Computed values

A C atom (in C6H17HfN2O; bonded to 3 H and N; C-N 1.47 Å) of the adsorbed product of the step O-Hf(NEtMe)3* + H2O → O-Hf(NEtMe)2(OH)* + HNEtMe (earlier: Hf(NEtMe)4 binds at O-H and loses NEtMe as HNEtMe) on am-InGaZnO4 with a surface OH concentration of 6.9 per nm² (adsorbed at an areal density of 0.86/nm²) was studied in HSE06 ΔSCF on r2SCAN+rVV10 geometries (remark: not checked against measurements; one small patch, and a learned potential made the glass; the surface is metastable, as it has a lower form; the product may have lower forms), where its core-level C 1s binding-energy shift relative to C bonded to 3 H and N in gaseous Hf(NEtMe)4, a mean over 4 such atoms equals -0.78 eV.

Ge on the Y site next to Ca on the Y site (GeY–CaY) in cubic Y2O3 (space group Ia-3, #206) (lowest-energy structure taken separately for each charge) was studied in DD-r2SCAN (remark: the supercell may bias an open shell's anisotropy; not checked against measurements), where its lower bound over defect orientations of the formation energy change per unit tensile biaxial strain in the (001) plane, charge +1, Fermi level at VBM equals 33 meV/%, its upper bound over defect orientations of the formation energy change per unit tensile biaxial strain in the (001) plane, charge +1, Fermi level at VBM equals 93 meV/%, its lowest slope of formation energy vs. tensile strain among defect orientations, uniaxial stress along [110], charge +1, Fermi level at the valence band maximum equals -4 meV/% and its formation energy change per unit tensile strain under [110] uniaxial stress, highest value over orientations, q = +1, E_F at the valence band maximum equals 46 meV/%.

Within HSE06 on r2SCAN+rVV10 geometries, a slab model of the orthorhombic Pca21 HfO2 (010) surface (free-standing, 2 cation layers) (polar c axis, 2 O replaced with F (2 F per O) on each face of a 26 Å² surface cell) (remark: not checked against measurements; it may have no barrier to the lower form; only metastable) is found to have an E_surf (mean of both faces, relative to the crystal and free HF and H2O at 0 K) of -0.9 J m-2, an E_rel w.r.t. bulk monoclinic P21/c, HF(g) and H2O(g) at 0 K of -630.9 meV per cation and a magnitude of the vacuum potential step across the slab of 0.02 eV.

a bilayer of MoSiGeN4 (N-Si-N-Mo-N-Ge-N from the bottom) on MoSiGeN4 (N-Ge-N-Mo-N-Si-N from the bottom) in AbBcBbA AcCbCcA stacking (sites lettered from the bottom, anions in capitals) was studied in optB86b-vdW (remark: not checked against measurements), where its relative energy with respect to AbBcBbA BaAcAaB stacking equals 86.44 meV per unit cell and its interlayer gap Δz between the interfacial atomic planes equals 3.471 Å.

Nb on the Zr site next to N on the O site (NbZr–NO) in monoclinic ZrO2 (charge +1, spin 1/2, on the O site with 3 Zr at a mean 2.09 Å, about C1 symmetry, nucleus: Zr with 6 O at 2.03 to 2.27 Å and 1 N at 2.25 Å, 2.25 Å from the atom with the most spin) was studied in DD-PBE0 on HSE06 geometries (remark: this charge is never the stable one), where its spin density integrated over the atom's Voronoi cell equals -0.007 electrons.

The reaction O-SiH2(NHtBu)* + NH3 → O-SiH(NH2)(NHtBu)* + H2 (co-reactant's ligand exchange; following O-H* + SiH2(NHtBu)2 → O-SiH2(NHtBu)* + tBuNH2; the grafted Si is bonded to one O of the surface) on (101) surface of α-cristobalite SiO2 with 4.9 Q³ silanols per nm² (cell area 1.63 nm²) was studied in HSE06-D3(BJ)//r2SCAN+rVV10 with a CCSD(T) cluster correction (remark: not checked against measurements), where its reactant adsorption energy (negative if bound) equals -0.69 eV and its reaction energy from separated reactants to separated products equals -0.69 eV.

Hf on the Al site next to C on the O site (HfAl–CO) in α-Al2O3 (space group R-3c, #167) (charge 0, spin 1/2, about C1 symmetry, nucleus: Al with 5 O at 1.87 to 2.06 Å and 1 C at 1.91 Å, 1.91 Å from the atom with the most spin) was studied in DD-PBE0 on HSE06 geometries (remark: the isotropic part lacks core polarization), where its isotropic ²⁷Al HFCC equals -37.4 MHz and its b(²⁷Al) = (A_∥ − A_iso)/2 equals -0.47 MHz.

Within PBEsol on r2SCAN geometries, In on Ti's site in amorphous Ti38B25N37 (mean over sites) (remark: not checked against measurements; a learned potential made the glass; only 1 site gave a value; sites were chosen for an easy hop of the host's atom) is found to have an E_bind to an adjacent Ti vacancy (> 0 for attraction) of -0.08 eV and an activation energy of the vacancy hop relative to that of Ti itself (difference in barriers minus vacancy binding) of -1.50 eV.

Within HSE06, Be on the Ga site (BeGa) in monoclinic Ga2O3 (Ga site, CN = 4 (O), d_avg = 1.84 Å, M = 1 μB (q = 0), 0 μB (q = -1)) (remark: the carrier changes its orbital on the way; such barriers missed their lab check, and real ones can be far lower) is found to have an E_b,n (classical, CC diagram, q = 0 before capture) of 0.35 eV and a nonradiative electron capture barrier in the Marcus approximation, charge state 0 before capture of 0.49 eV.

The reaction O-H* + SiH(NMe2)3 → O-SiH(NMe2)2* + HNMe2 (first ligand exchange) on hydroxylated anatase TiO2(001), with 4.7 terminal OH per nm² (1.28 nm² cell) was studied in HSE06-D3(BJ)//r2SCAN+rVV10 (remark: r2SCAN+rVV10 missed its lab check on barriers; a barrierless path may exist; a higher saddle may lie on the way; a lower path may exist; the saddle covers only a later part of the step), where its activation energy from the start of the reaction path equals 0.41 eV and its transition-state energy relative to the separated reactants equals -0.78 eV.

OH⁻-induced Ge–Ge cleavage of Ge(OH)F2-GeH3 in water (cluster model for Ge) (3 added explicit waters, c(etchant) = 1 mol/L, along the associative path) was studied in ωB97M-V/C-PCM//B3LYP-D4 (remark: this method missed its lab check), where its ΔG_RC relative to isolated reactants (T = 25 °C) equals -14.4 kJ/mol, its free energy of activation from the separated reactants to the first transition state at 25 °C (Ge–O bond formation with 2 hydrogen transfers) equals 1.5 kJ/mol, its free-energy difference at 25 °C (first intermediate, an adduct, minus separated reactants) equals -65.0 kJ/mol, its free energy of the second transition state (Ge–Ge bond breaking) with respect to the isolated reactants at 25 °C equals 58.3 kJ/mol, its free energy of intermediate 2, with the bond cleaved and a new group on the centre, relative to the isolated reactants at 25 °C equals 49.4 kJ/mol and its free energy of the third activated complex (H transfer) relative to the sum of the individual reactant free energies at 25 °C equals 56.7 kJ/mol.

The reaction O-H* + SiCl4 → O-SiCl3* + HCl (first ligand exchange) on hydroxylated wurtzite ZnO(10-10), with 3.0 terminal OH, 3.0 bridging OH and 3.0 H2O per nm² (1.34 nm² cell) was studied in r2SCAN+rVV10 (remark: a surface atom is also pulled from its site), where its difference in zero-point energy between the separated products and the separated reactants (products minus reactants) equals -0.13 eV.